DFT results

* orthorhombic AuCoSn₂ [Imm2, #44]: PET-OMat-S (machine-learned potential) GH 27.29 GPa, VRH Young's modulus 74.75 GPa
* trigonal CGeSn₂ [P3m1, #156]: PET-OMat-S (machine-learned potential) GH 26.41 GPa, VRH Young's modulus 69.39 GPa, second-order elastic constant C11 91.22 GPa, second-order elastic constant C12 42.76 GPa, second-order elastic constant C13 43.55 GPa, second-order elastic constant C33 121.2 GPa